[r2SCAN+rVV10] Cs₂HgSe₂ (space group Pbam): valence-band separation Ev1 − Ev2 = 0.00 eV
[r2SCAN meta-GGA] Cs₂RbK₂ReO₆ (space group C2/m): valence-band separation Ev1 − Ev2 = 0.01 eV
[r2SCAN+rVV10] K3Mg2PaSe6 (space group C2/m): valence-band separation Ev1 − Ev2 = 0.17 eV
[r2SCAN meta-GGA] AcScMoO₆ (space group P312): valence-band separation Ev1 − Ev2 = 0.30 eV
[r2SCAN meta-GGA] Ca2VN3 (space group C2/c): valence-band separation Ev1 − Ev2 = 0.04 eV
[r2SCAN meta-GGA] CuAlHfS₄ (space group Imma): valence-band separation Ev1 − Ev2 = 0.00 eV
[r2SCAN+rVV10] K₅NaO₂Br₂ (space group Amm2): valence-band separation Ev1 − Ev2 = 0.00 eV
[r2SCAN+rVV10] C₅H₈N₄O₃ (space group P2₁): valence-band separation Ev1 − Ev2 = 0.00 eV
[r2SCAN+rVV10] ZnInGaTe₂Se₂ (space group C2): valence-band separation Ev1 − Ev2 = 0.16 eV
[r2SCAN meta-GGA] Ti₂Ni₂GaBi (space group I4̄2d): valence-band separation Ev1 − Ev2 = 0.00 eV
[r2SCAN meta-GGA] Cu₂InGaS₄ (space group I4̄2m): valence-band separation Ev1 − Ev2 = 0.00 eV
[r2SCAN meta-GGA] Cs₂NaBrF₆ (space group I4/mmm): valence-band separation Ev1 − Ev2 = 0.00 eV
[r2SCAN+rVV10] C₁₅H₁₃ClN₄O₄ (space group P1̄): valence-band separation Ev1 − Ev2 = 0.13 eV
[r2SCAN meta-GGA] La₂Zr₂O₅S₂ (space group I4/mmm): valence-band separation Ev1 − Ev2 = 0.00 eV
[r2SCAN meta-GGA] Sr₅(BO₃)₃Br (space group C222₁): valence-band separation Ev1 − Ev2 = 0.03 eV
[r2SCAN meta-GGA] Hf₂Pt₂AlSb (space group I4̄2d): valence-band separation Ev1 − Ev2 = 0.00 eV
[r2SCAN+rVV10] Tl4Sm3ErS8 (space group R-3m): valence-band separation Ev1 − Ev2 = 0.68 eV
[r2SCAN+rVV10] Na₃Nd₂PmTe₆ (space group C2/m): valence-band separation Ev1 − Ev2 = 0.00 eV
[r2SCAN meta-GGA] BaAl2GeS6 (space group P1): valence-band separation Ev1 − Ev2 = 0.18 eV
[r2SCAN+rVV10] Ag2HgGeTe3S (space group Cm): valence-band separation Ev1 − Ev2 = 0.03 eV
[r2SCAN meta-GGA] Ga₄TiO₈ (space group C2/m): valence-band separation Ev1 − Ev2 = 0.10 eV
[r2SCAN+rVV10] C₂₆H₂₇NO₄ (space group P1): valence-band separation Ev1 − Ev2 = 0.08 eV
[r2SCAN+rVV10] C₁₉H₁₈N₂O (space group Cc): valence-band separation Ev1 − Ev2 = 0.00 eV
[r2SCAN+rVV10] Tl₂CdSnS₄ (space group I4̄2m): valence-band separation Ev1 − Ev2 = 1.07 eV